DFT results

* β-Si3N4 (P63/m), Mg on Si's site, net spin 1 μB at charge -1 and 0 μB at charge -2: DD-r2SCAN configuration-coordinate difference ΔQ between the q = -1 and q = -2 equilibrium geometries 1.09 amu^½ Å, largest single-atom relaxation between charge states -1 and -2 0.10 Å
* monoclinic HfO2 (P21/c), Rh on Hf's site, net spin 1 μB at charge -4 and 0 μB at charge -5: HSE06 hybrid DFT (remark: one charge is never the lowest (negative U)) configuration-coordinate difference ΔQ between the q = -4 and q = -5 equilibrium geometries 5.05 amu^½ Å, largest single-atom relaxation between charge states -4 and -5 0.37 Å
* alpha-quartz silica, As$_{\mathrm{Si}}$-H$_{\mathrm{i}}$, spin state with total moment 1 μB for defect charge +1 and 0 μB for defect charge 0, metastable form of the defect at charge +1: HISS (remark: it has rearranged away from the named sites; one charge is never the lowest (negative U)) configuration-coordinate difference ΔQ between the q = +1 and q = 0 equilibrium geometries 4.54 amu^½ Å, largest single-atom relaxation between charge states +1 and 0 1.63 Å
* 4H-silicon carbide (P6$_3$mc), Os$_{\mathrm{Si}}$ center, hexagonal Si site, spin moment 0 μB in charge state 0 and 1 μB in charge state -1: HISS configuration-coordinate difference ΔQ between the q = 0 and q = -1 equilibrium geometries 0.56 amu^½ Å, largest single-atom relaxation between charge states 0 and -1 0.06 Å